Q: What does MACE-MPA-0 (machine-learned potential) give for Ga₃AlO₆ (space group Cm, No. 8)?
A: The formation enthalpy is -2.30 eV per atom.

Task: estimate the SevenNet-0 (machine-learned potential) result for Mg₃S₂Te (space group P3m1, No. 156).
Answer: formation enthalpy -1.19 eV per atom

Task: estimate the PBEsol result for Au₄Ni (space group Im-3m, No. 229).
Answer: formation enthalpy 0.33 eV per atom

Task: estimate the MACE-MPA-0 (machine-learned potential) result for AlTaTiC (space group P-6m2, No. 187).
Answer: formation enthalpy -0.67 eV per atom

Q: What does WC give for Ta₂O₅ (space group Pbam, No. 55) (remark: doubtful: it includes the strain energy of another functional's geometry)?
A: The formation enthalpy is -2.77 eV per atom.
Experiment gives Ta2O5 (β) a formation enthalpy of -489 kcal/mol (powder, 298.15 K, combustion bomb calorimetry).

Task: estimate the LDA result for InSbSeTe2 (space group C2/m).
Answer: formation enthalpy -0.25 eV per atom

Q: What does LDA give for MoW₂NbS₈ (space group P3m1, No. 156) (remark: doubtful: it includes the strain energy of another functional's geometry)?
A: The formation enthalpy is -1.07 eV per atom.

Task: estimate the SevenNet-l3i5 (machine-learned potential) result for TaSi₂C₃ (space group Imm2, No. 44).
Answer: formation enthalpy -0.08 eV per atom

Q: What does r2SCAN give for Cu₂Cr₂C (space group P4/mmm, No. 123) (remark: not the ground state; doubtful: it includes the strain energy of another functional's geometry)?
A: The formation enthalpy is 0.49 eV per atom.

Q: What does PET-OMat-S (machine-learned potential) give for FeMnB (space group Ima2)?
A: The formation enthalpy is -0.34 eV per atom.

Q: What does PBEsol give for In₂NP (space group P-4m2, No. 115)?
A: The formation enthalpy is 0.03 eV per atom.

Task: estimate the r²SCAN+rVV10 result for In6Se5S (space group Cm) (remark: doubtful: it includes the strain energy of another functional's geometry).
Answer: formation enthalpy -0.66 eV per atom

Task: estimate the rSCAN result for SnGe2Se3 (space group P-3m1) (remark: doubtful: it includes the strain energy of another functional's geometry).
Answer: formation enthalpy -0.21 eV per atom

Task: estimate the PBEsol result for Sn₃Zn (space group P6₃/mmc, No. 194).
Answer: formation enthalpy 0.09 eV per atom

Task: estimate the r2SCAN result for AlInTa₄C₂ (space group P-6m2, No. 187) (remark: doubtful: it includes the strain energy of another functional's geometry).
Answer: formation enthalpy -0.54 eV per atom

Q: What does PBE give for Sr₈K₂Si₃S₅ (space group Fmm2, No. 42)?
A: The formation enthalpy is -1.00 eV per atom.